| compound | space group | system | method | remark | result |
|---|---|---|---|---|---|
| bare InP(110) surface | - | C atom (in C2H6N; bonded to 3 H and N; one of 2 alike) of reacted Sn(NMe2)4 (split into C6H18N3Sn (on In) and C2H6N (on P)), 0.68 nm⁻² coverage | HSE06 ΔSCF on r²SCAN+rVV10 geometries | its lab check passed, but had no case like this; other products may be lower | C 1s BE (vs. E_vac of the adsorbate-free surface, one-point calibration to experiment) 290.45 eV |
| cubic O3Y2 | Ia-3, no. 206 | (Ge_Y + Si_Y) complex, q = 0, sites: Y (6 O at 2.25–2.33 Å) and Y (6 O at 2.28 Å) | r2SCAN meta-GGA | such values missed their lab check | O 1s E_B(defective) − E_B(pristine) in the initial-state picture for an atom 1.6 Å from the defect centre 0.05 eV; O 1s E_B(defective) − E_B(pristine) in the initial-state picture for an atom 1.7 Å from the defect centre 0.05 eV; O 1s E_B(defective) − E_B(pristine) in the initial-state picture for an atom 2.4 Å from the defect centre 0.83 eV; O 1s E_B(defective) − E_B(pristine) in the initial-state picture for an atom 2.6 Å from the defect centre 0.62 eV; O 1s E_B(defective) − E_B(pristine) in the initial-state picture for an atom 3.0 Å from the defect centre 0.26 eV; O 1s E_B(defective) − E_B(pristine) in the initial-state picture for an atom 3.3 Å from the defect centre -0.68 eV |
| α-cristobalite SiO2(101) with 4.9 single silanols per nm² | - | band of the O-H stretch of hydrogen-bonded OH bonded to Si (one mode per cell) at the reacting site before the step O-Ru(EtCp)* + N2H4 → O-Ru(NHNH2)* + EtCpH (earlier: Ru(EtCp)(dmpd) binds at O-H and loses dmpd as Hdmpd; dmpd = 2,4-dimethylpentadienyl), 1.6 nm² cell | DFT (PBEsol) | another conformer than in r2SCAN+rVV10 | bond length averaged over the stretching bonds 0.997 Å |
| SiTi | Pnma, no. 62 | Bi_Si center | optB86b-vdW on r²SCAN geometries | not checked against measurements | solution energy of Bi relative to bulk Bi and bulk Si 3.25 eV |